Calculated properties

Q: What does HSE06 ΔSCF on r²SCAN+rVV10 geometries give for a surface Hf atom (bonded to 6 O, and to C of the adsorbate; 0.8 Å below the adsorbate-free surface's top heavy atom) beside intact adsorbed GaMe3 on bare m-HfO₂(1̄11) surface (coverage 0.76 per nm²) (remark: its lab check passed, but had no case like this; less sure for a transition metal in a compound)?
A: The binding energy offset of the hafnium 4f7/2 photoemission peak from the substrate's own peak is 0.10 eV.